Computed values

When a two-dimensional structure of WMoSe4 is calculated with HSE06@PBE, the calculated band-gap energy is 2.03 eV.